DFT results

CeRu2As2 [I4/mmm] (biaxially strained by +2% in the (001) plane) was studied in DFT-PBEsol, where its spin polarisation in the vicinity of the Fermi level equals 56.03 %, its max. atomic spin moment m_s equals 0.376 μB, its energy difference ΔE with respect to the unstrained lattice equals 12.10 meV atom⁻¹ and its mean biaxial stress (tension positive) equals 5.550 GPa.